{"compound": "Na8TeSeO10", "space_group": "P1, #1", "method": "MACE-MPA-0 (machine-learned potential)", "elastic Debye temperature θD [K]": 437.7}
{"compound": "In3PAs2", "space_group": "C2221", "method": "SevenNet-0 (machine-learned potential)", "elastic Debye temperature θD [K]": 214.1}
{"compound": "Mg2SnSiN4", "space_group": "Pc", "method": "DFT (PBEsol)", "elastic Debye temperature θD [K]": 609.8}
{"compound": "MoHf3N4", "space_group": "Pmn2_1, #31", "method": "PET-OMat-S (machine-learned potential)", "elastic Debye temperature θD [K]": 539.9}
{"compound": "ordered GaP0.25Sb0.75", "space_group": "Amm2, #38", "method": "DFT (PBEsol)", "remark": "doubtful", "elastic Debye temperature θD [K]": 271.8}
{"compound": "titanium orthosilicate (TiSiO4)", "space_group": "F-43m, #216", "method": "rigid-ion Morse (force field)", "elastic Debye temperature θD [K]": 520.3}
{"compound": "Sc2LuYO6", "space_group": "R3, #146", "method": "DFT (PBEsol)", "elastic Debye temperature θD [K]": 515.1}
{"compound": "Ru2Ni3Si10", "space_group": "Immm", "method": "PET-OMat-S (machine-learned potential)", "elastic Debye temperature θD [K]": 387.8}
{"compound": "Li2GeWO6", "space_group": "R-3, #148", "method": "DFT (PBE)", "elastic Debye temperature θD [K]": 643.5}
{"compound": "Hf3Ru3BiP2", "space_group": "P-6", "method": "PET-OMat-S (machine-learned potential)", "elastic Debye temperature θD [K]": 296.5}
{"compound": "Nb5Hf3C7N", "space_group": "Amm2, #38", "method": "PET-MAD-S 1.6 (machine-learned potential)", "elastic Debye temperature θD [K]": 611.8}
{"compound": "Ti2PbSrO6", "space_group": "Fm-3m, #225", "method": "MACE-MPA-0 (machine-learned potential)", "elastic Debye temperature θD [K]": 551.6}
{"compound": "AlGaS3", "space_group": "R3c", "method": "DFT (PBEsol)", "elastic Debye temperature θD [K]": 454.3}
{"compound": "Cr4FeRu3N2", "space_group": "I4/mmm", "method": "MACE-MPA-0 (machine-learned potential)", "elastic Debye temperature θD [K]": 560.4}
{"compound": "ordered Zn0.5Cd0.5O", "space_group": "P4/mmm, #123", "method": "DFT (PBE)", "elastic Debye temperature θD [K]": 379.8}
{"compound": "ordered RbCd0.5Hg0.5F3", "space_group": "Fm-3m, #225", "method": "SevenNet-0 (machine-learned potential)", "elastic Debye temperature θD [K]": 222.5}